Simulation summary

compound & space group & system & functional & remark & result \\
\hline
TiB2 & P6/mmm & Ni on B's site & RPBE on r2SCAN geometries & not checked against measurements; may not be converged with the cell's size & Ni impurity formation energy, referenced to bulk Ni and bulk B 2.96 eV \\
Mn:Hf$_{0.5}$Zr$_{0.5}$O$_2$ in the antipolar Pbca phase, 6.25 cation% Mn, with compensating V_O on 3.12% of O sites & - & zero stress, one Hf$_{15}$Zr$_{15}$Mn$_2$O$_{62}$ special quasirandom structure (SQS) & r2SCAN+rVV10 & - & V/N$_{cation}$ 33.33 Å³; total spin moment of the supercell, FM-initialized 10 Bohr magnetons \\
gaseous Ta(O)Me & - & name: methyloxotantalum & binary-encounter-Bethe (BEB) theory on Hartree-Fock orbitals with an ωB97M-V threshold & not checked against measurements; Hartree-Fock's electronic state may differ from DFT's; spin-contaminated & maximum total ionisation cross section by electron impact 9.63 Å²; electron impact energy at maximum σ$_{ion}$ 70 eV \\
c-BN & - & chlorine interstitial & r2SCAN meta-GGA & the spin is unsure; a lower state may be missing & N$_{unpaired}$ (q = +1) 0.0; N$_{unpaired}$ (q = 0) 1; N$_{unpaired}$ (q = -1) 0.0; Cl local moment for q = 0 (PAW sphere) -0.02 Bohr magnetons \\
Si(OH)$_2$F–OSiH$_3$ + H$_3$O⁺(aq) (Si–O acid hydrolysis, SiO$_2$ cluster model) & - & microsolvated by 4 extra waters, 1 mol/L etchant, associative route & ωB97M-V/SMD//B3LYP-D4 & this method missed its lab check; probably too high, as the hydronium must stay beside the bond & gas-phase electronic energy component of the Gibbs free energy of activation at 25 °C 14.1 kJ/mol; implicit solvation term in ΔG‡ (25 °C) -19.0 kJ/mol; zero-point energy contribution to the Gibbs free energy of activation at 25 °C 12.6 kJ/mol; thermal enthalpy correction to ΔG‡ (excluding ZPE) at 25 °C -8.8 kJ/mol; ΔG‡ − ΔH‡ at 25 °C (entropic term, −TΔS‡) 72.4 kJ/mol \\
amorphous In-Ga mixed oxide with a molar In-to-Ga ratio of 1:1 & - & In atom (bonded to 5 O and 1 H; to 6 O without the defect; 1.95 Å from the defect) at an O vacancy holding two H (charge +2; as one H on metal and a hydroxyl; the missing O was bonded to 1 In and 2 Ga; nearest metals In at 2.0 Å, Ga at 2.2 Å, Ga at 2.2 Å, Ga at 3.2 Å and In at 3.3 Å) & r2SCAN meta-GGA & not checked against measurements; a learned potential made the glass; the structure isn't a minimum in HSE06; without the cell's charged background, about 0.2 eV higher per unit of positive charge; with the core hole its sign may differ & initial-state chemical shift of the In 1s binding energy from its mean in the defect-free film 0.43 eV; initial-state chemical shift of the In 1s XPS binding energy from the same atom's defect-free value 0.21 eV \\
clean Ru(0001) & - & reaction HfCp(NMe2)3 → C11H22HfN3* + H* (by C-H scission; HfCp(NMe2)3 = (cyclopentadienyl)tris(dimethylamido)hafnium) at a full inhibitor layer of aniline (bound by aniline → C6H6N* + ½ H2; 1.9 per nm²), less one molecule per cell,, slab cell with a surface area of 1.57 nm² & rev-vdW-DF2//r2SCAN+rVV10 & not checked against measurements & TS energy relative to separated reactants -1.37 eV; energy barrier with respect to the adsorbed state 0.46 eV; inhibitor-induced shift in transition-state energy (inhibited minus uninhibited surface, each at its best site) 0.96 eV; final-state energy with products adsorbed, relative to reactants at infinite separation -2.42 eV \\
reaction Ni(CO)* → Ni* + CO* on Ni-terminated δ-Ni2Si(100) (axes b < a < c) & - & - & rev-vdW-DF2 & - & r(Ni···C) of the scissile bond in the transition structure 2.55 Å; magnitude of the imaginary frequency at the transition state in the rigid-slab approximation 56 cm⁻¹; net QTAIM charge on the adsorbate in the transition state -0.32 e; zero-point vibrational energy correction to the forward reaction barrier -0.02 eV \\
amorphous In-Ga-Zn oxide (In:Ga:Zn = 5:1:6) & - & Zn atom (bonded to 5 O at 1.89 to 2.49 Å), defect-free, quenched sample 3 & r2SCAN meta-GGA & such values missed their lab check; a learned potential made the glass & C_Q(⁶⁷Zn) 32.6 MHz; η (EFG) 0.42 \\
gas-phase dissociation Ni(MeCp)F → NiF + MeCp & - & - & B2GP-PLYP-D3(BJ)//ωB97X-D3(BJ) & not checked against measurements & dissociation energy at 0 K 3.11 eV \\
a-InGaZnO$_4$ (low density, 4.75 g/cc) & - & In atom (with a share of the trapped electrons; neighbours O at 2.14, 2.14, 2.20 and 2.31 Å; nearest metal Ga at 2.78 Å; 1.9 Å from the defect) at an O vacancy (charge 0; the missing O was bonded to 1 In, 1 Ga and 1 Zn; nearest metals Ga at 1.5 Å, In at 1.9 Å, Zn at 2.2 Å, Ga at 3.3 Å and Ga at 3.4 Å) & HSE06 ΔSCF on r2SCAN geometries & not checked against measurements; a learned potential made the glass & ΔBE(In 3d) relative to the In mean in the defect-free film -1.09 eV \\
the gas-phase dissociative electron attachment e⁻ + AuMe(CNMe) → AuMe + CNMe⁻ (as loosely held pieces) & - & CNMe: methyl isocyanide & B2GP-PLYP-D3(BJ)//ωB97X-D3(BJ) & not checked against measurements & E$_{th}$ (thermochemical, 0 K) 2.06 eV \\
the reaction CH3CH* → CH2CH* + H* on W(110) & - & - & rev-vdW-DF2 & - & r(C···H) of the scissile bond in the transition structure 1.54 Å; magnitude of the imaginary frequency at the transition state in the rigid-slab approximation 932 cm⁻¹; net QTAIM charge on the adsorbate in the transition state -0.94 e; zero-point vibrational energy correction to the forward reaction barrier -0.11 eV \\
hydroxyl-terminated hexagonal La$_2$O$_3$(0001) with a surface OH density of 10.0 nm⁻² & - & reaction OH* + EtSH → SEt* + H2O (surface group's replacement), lateral cell area of 1.20 nm² & ωB97M-V//r2SCAN+rVV10 & not checked against measurements & adsorption energy before reaction (negative if bound) -0.52 eV \\
1T-HfS$_2$ & - & boron interstitial, chemical potentials referenced to the elemental phases & HSE06 hybrid DFT & a lower state may be missing; the guest may have taken a host atom's site; not converged with the cell's size; not checked against measurements & ΔH$_f$ (E$_F$ = E$_{VBM}$ + E$_g$/2) 1.20 eV; thermodynamically stable charge state at E$_F$ = E$_{VBM}$ + E$_g$/2 3 e; formation energy (charge +3, Fermi level at VBM) -1.55 eV \\
aqueous-phase germanium–silicon bond oxidation of GeH$_2$(SiH$_3$)-SiH$_3$ (a model cluster for SiGe) with H$_2$O$_2$ as the oxidizing agent and H$_3$O⁺ present & - & concerted oxidation pathway, 3 extra explicit waters, 1 mol L⁻¹ pre-associated etchant & B3LYP-D4/C-PCM & this method missed its lab check; ωB97M-V's barriers for Ge and SiGe are far above those from measured etch rates & ΔG at 25 °C from the lower to the upper of the two points defining the ωB97M-V barrier 120.7 kJ/mol \\